First-principles data

Within r²SCAN+rVV10, a free-standing (010) slab of antipolar orthorhombic (Pbca) Hf₀.₅Zr₀.₅O₂ with 6 cation layers (2 HF adsorbed on each side of the slab per 51 Å² cell, Hf and Zr on alternating planes, indexed to a 10.0 × 5.2 × 5.1 Å bulk cell) (remark: not checked against measurements; the bare film is only metastable) is found to have a reaction energy per HF taken up by the bare film (negative if exothermic) of -2.854 eV. a free-standing (011) film of 8 cation layers cut from polar orthorhombic (Pca21) ZrO2 (polar axis c, with 1 H2O taken up on each face and 1 × (H⁺ taken off on the positive face and H⁺ added on the negative face) per 38 Å² cell) was studied in LDA on r²SCAN+rVV10 geometries (remark: not checked against measurements; the bare film is only metastable), where its cumulative H₂O adsorption energy per cell on the initially bare film (negative if energetically favoured) equals -4.722 eV. Within PBEsol on r²SCAN+rVV10 geometries, a free-standing (001) film of 6 cation layers cut from θ (C2/m) Al2O3 (indexed on a 11.8 × 2.9 × 5.6 Å cell, 2×1 cell, with 2 HF taken up on each face per 34 Å² cell) (remark: not checked against measurements) is found to have a reaction energy per HF taken up by the bare film (negative if exothermic) of -2.800 eV. a free-standing (100) slab of antipolar orthorhombic (Pbca) HfO₂ with 6 cation layers (indices for (a, b, c) = (10.0, 5.2, 5.0) Å, 4 H₂O(ads) per 26 Å² on each side) was studied in HSE06 on r²SCAN+rVV10 geometries (remark: the same calculation in r2SCAN+rVV10 missed its lab check; the bare film is only metastable), where its reaction energy per H₂O taken up by the bare film (negative if exothermic) equals -1.064 eV.